We ran SevenNet-l3i5 (machine-learned potential) on MgFe$_{2}$B$_{2}$ [I4/mmm] and found that its energy of formation is -0.17 eV/atom.
We ran GGA-PBEsol on Sc$_{2}$AsSb [R$\bar{3}$m] and found that its volume is 22.1 Å³/atom.